{"compound": "HfAuIn (110)", "space_group": "I4/mmm, #139", "system": "t_film = 7.2 Å", "method": "HSE06 hybrid DFT", "DOS within ~0.2 eV of E_F [states/eV per atom]": 0.375}
{"compound": "Pd2ZnIn2", "system": "(100)-oriented film, roughly 10 angstroms thick, using the ordered phase's crystallographic axes, outermost indium atoms replaced by tin", "method": "r2SCAN meta-GGA", "DOS within ~0.2 eV of E_F [states/eV per atom]": 0.312}